Calculated properties

GaN (space group No. 194); r2SCAN meta-GGA; energy relative to the wurtzite structure 613.1 meV/atom
AlN (space group R3m); DFT-LDA; energy relative to the wurtzite structure 12.77 meV/atom